Calculated properties

Mg3FeO4 (C2/m) by r²SCAN+U => density 4.19 g/cm³, energy above competing phases 12 meV/atom
Ta3V7Si6 (Cm) by DFT (r2SCAN) => net moment 0.00 μB per atom